First-principles data

Ba4PBr5 (Immm) by LDA → hole mass (harmonic mean over directions) 2.390 m_e
SrPbF6 (R-3), on the lattice of SrSnF6 by r²SCAN → calculated band gap 4.69 eV
HfPdGe (F-43m), on the lattice of TiPdGe by HSE06 → calculated smallest direct gap 2.098 eV
ScNiAs (F-43m) by LDA → hole mass (harmonic mean over directions) 0.322 m_e, shear modulus (Hill average) 80.51 GPa, Young's modulus (Hill average) 202.8 GPa, elastic constant C11 241.6 GPa, elastic constant C12 89.97 GPa
Zn3V2O8 (P-1) by r2SCAN+rVV10 → formation energy -2.15 eV/atom
Y2ZrN3 (P-3m1) by r²SCAN → density of states within about 0.2 eV of the Fermi level 0.184 states/eV per atom
Na2MgSnSe4 (I-4), at 1.5 GPa by r²SCAN → calculated band gap 2.19 eV
Na2Ga2O2SSe (Pm), -1% biaxial strain in the (001) plane by r²SCAN → lowest optical phonon at the zone centre (negative if imaginary) 76.14 cm⁻¹, mean electronic relative permittivity 3.712, long-wavelength refractive index (mean over directions) 1.927